1. Ba2SnVO6 [I4/mmm]: r2SCAN+U mean Bader basin volume (Ba) 20.7 Å³, mean Bader basin volume (Sn) 9.6 Å³, mean Bader basin volume (V) 7.0 Å³, mean Bader basin volume (O) 12.4 Å³
2. ScNiGe [Pnma]: r²SCAN nearest neighbours (Ni–Ge) 2.37 Å, nearest neighbours (Sc–Ni) 2.78 Å
3. ScNiPt₂ [P4/mmm]: r²SCAN plasma frequency 4.35 eV, rms Fermi velocity 4.59 ×10⁵ m/s, resistivity times mean free path 13.9 ×10⁻¹⁶ Ω m², lowest plasma frequency 3.93 eV, highest plasma frequency 4.55 eV, resistivity times mean free path along best axis 13.0 ×10⁻¹⁶ Ω m²
4. CrFe₄Rh₅ [P4/mmm]: r²SCAN permittivity at 633 nm (ε1) 5.4, permittivity at 633 nm (ε2) 34
5. KRuH2Cl8 [P-1]: r2SCAN+rVV10 shifted to the HSE06 gap refractive index at 589 nm (at 43° from c) 2.69, refractive index at 589 nm (at 39° from b) 2.95, refractive index at 589 nm (at 29° from a) 3.44
6. barium pyrovanadate [P-1]: r²SCAN elastic constant (C24) 5.4 GPa, elastic constant (C25) 5.2 GPa, elastic constant (C26) 1.0 GPa, elastic constant (C34) 7.3 GPa, elastic constant (C35) 13.0 GPa, elastic constant (C36) -1.4 GPa
7. ZrTiIr₂As₂ [Pm]: r²SCAN volume 18.1 Å³ per atom
8. TaPd₁₅Sn₄ [P4/mmm]: r²SCAN field gradient Vzz (Ta) 1.62 ×10²¹ V/m², field gradient's asymmetry (Ta) 0.00, quadrupole coupling size (Ta) 124 MHz, highest NQR line (Ta) 26.6 MHz